Ni3BeSi4 (R-3m) by r2SCAN -> volume per atom 11.8 Å³ per atom
NaAu3Ga2 (P6/mmm) by PBE -> calculated band gap 0.00 eV